We ran MACE-MPA-0 (machine-learned potential) on HfZrTaO₆ (I4mm, tetragonal) and found that its elastic constant C44 is 40.68 GPa, its Poisson's ratio (Hill average) is 0.351, its longitudinal speed of sound in a polycrystal is 6.427 km/s, its transverse speed of sound in a polycrystal is 3.082 km/s and its elastic Debye temperature is 465.3 K.

When K₂SrSb₂O₇ (I4/mmm, tetragonal) is calculated with MACE-MPA-0 (machine-learned potential), the elastic constant C44 is 32.88 GPa, the Poisson's ratio (Hill average) is 0.196, the longitudinal speed of sound in a polycrystal is 5.127 km/s, the transverse speed of sound in a polycrystal is 3.154 km/s and the elastic Debye temperature is 419.9 K.

When LiZnBN₂ (I4̄m2, tetragonal) is calculated with PET-OMAD-S (machine-learned potential), the elastic constant C44 is 11.77 GPa, the Poisson's ratio (Hill average) is 0.374, the longitudinal speed of sound in a polycrystal is 6.491 km/s, the transverse speed of sound in a polycrystal is 2.916 km/s and the elastic Debye temperature is 428.2 K.

When NaBeAs (P4/nmm, tetragonal) is calculated with SevenNet-0 (machine-learned potential), the elastic constant C44 is 24.40 GPa, the Poisson's ratio (Hill average) is 0.288, the longitudinal speed of sound in a polycrystal is 5.141 km/s, the transverse speed of sound in a polycrystal is 2.807 km/s and the elastic Debye temperature is 357.4 K.

We ran MACE-MPA-0 (machine-learned potential) on Mg₄SnO₅ (I4, tetragonal) and found that its elastic constant C44 is 56.72 GPa, its Poisson's ratio (Hill average) is 0.271, its longitudinal speed of sound in a polycrystal is 6.315 km/s, its transverse speed of sound in a polycrystal is 3.540 km/s and its elastic Debye temperature is 513.9 K.

When In₄TeSe₂S (P3m1, trigonal) is calculated with SevenNet-l3i5+D3(BJ) (machine-learned potential), the elastic constant C44 is 6.40 GPa and the Poisson's ratio (Hill average) is 0.330.

When MoPt5 (P4/mmm) is calculated with PET-OMat-S (machine-learned potential), the elastic constant C44 is 87.01 GPa, the Poisson's ratio (Hill average) is 0.348, the longitudinal speed of sound in a polycrystal is 4.292 km/s, the transverse speed of sound in a polycrystal is 2.071 km/s and the elastic Debye temperature is 277.8 K.

When Sc₂Zn (I4/mmm, tetragonal) is calculated with PET-OMat-S (machine-learned potential), the elastic constant C44 is 48.22 GPa, the Poisson's ratio (Hill average) is 0.268, the longitudinal speed of sound in a polycrystal is 5.088 km/s, the transverse speed of sound in a polycrystal is 2.863 km/s and the elastic Debye temperature is 343.4 K.